A-site-ordered perovskite SrCu3Ti4O12 by r2SCAN+U → crystallographic density Dx 5.34 g/cc, energy above the convex hull of competing phases 10 meV per atom
Y3CBi in Pm-3m by r²SCAN → crystallographic density Dx 6.82 g/cc, energy above the convex hull of competing phases 22 meV per atom, atomization energy per atom 5.14 eV per atom, total density of states (TDOS) at EF 0.58 per eV per atom